Computed values

amorphous SiO₂ surface bearing 4.1 OH groups per nm², reaction O-[C4H12NSi]* + HfCp(NMe2)3 → O-Hf(C5H5)(NMe2)2* + [C4H12NSi]NMe2 (HfCp(NMe2)3 = (cyclopentadienyl)tris(dimethylamido)hafnium) at a full inhibitor layer of bis(dimethylamino)dimethylsilane (bound by SiMe2(NMe2)2 + H* → SiC4H12N* + C2H7N; 2.1 per nm²), less one molecule per cell,, A = 1.45 nm² per cell
functional: r²SCAN+rVV10
remark: one patch of a glass that a learned potential made; the reference layer relaxed to a lower form; the slab has a lower form
Bader net atomic charge of the reacting O at the saddle point: -1.68 e
Bader net atomic charge of the reacting Si at the saddle point: 3.05 e
Bader net atomic charge of the reacting Hf at the saddle point: 2.36 e
Bader net atomic charge of the reacting N at the saddle point: -1.28 e